Simulation summary

Formula & Case & Method & Remark & ¹⁷O quadrupolar coupling constant C_Q [MHz] \\
\hline
reduced-density amorphous InGaZnO4 (ρ = 5.24 g cm⁻³) & O atom (bonded to 2 In and 2 Zn at 1.98 to 2.19 Å), defect-free, quenched sample 2 & r2SCAN with semicore states & such values missed their lab check; a learned potential made the glass & -2.08 \\